Calculated properties

DFT (r2SCAN) predicts that Eu2Mn5Al12 [R-3m] has a calculated band gap E_g of 0.00 eV.
DFT (r2SCAN) gives monoclinic Pb2YSbO6 [No. 13] a calculated band gap E_g of 3.19 eV.
hybrid DFT (HSE06) predicts that trigonal RbSr2GdSn12O16 [No. 143] has a calculated band gap E_g of 2.50 eV.
hybrid DFT (HSE06) gives TiV2MoO10 [P21] a calculated band gap E_g of 3.06 eV.
GW (G₀W₀@r2SCAN) predicts that ScAl3C3 [Pnma] has a calculated band gap E_g of 1.04 eV.
r2SCAN+U predicts that triclinic V7SiO20 [No. 2] has a calculated band gap E_g of 1.89 eV.
HSEsol predicts that triclinic Mg7Be15In2Te24 [No. 1] has a calculated band gap E_g of 0.86 eV.
hybrid DFT (HSE06) predicts that (CH4)3(S6) [R3] has a calculated band gap E_g of 3.72 eV.